Computed values

## m-HfO2, S(O)–Sn(Hf) pair, charge -2, on the O site with 3 Hf at 2.04 to 2.14 Å, atom: S with 4 Hf at 2.38 to 3.13 Å, 1 Sn at 2.65 Å and 8 O at 2.65 to 3.04 Å, part of the defect
r²SCAN results
S Bader charge q (ground state): -1.14 e

## 2H-MoS2 (space group P6_3/mmc, No. 194), V(Mo)–H(i) pair, 2H structure, lattice parameters fixed at measured values, net charge -3
r²SCAN results
q_Bader(S) averaged over 4 atoms 4.0 Å from the defect center: -0.63 e
q_Bader(Mo) averaged over 2 atoms 4.6 Å from the defect center: 1.30 e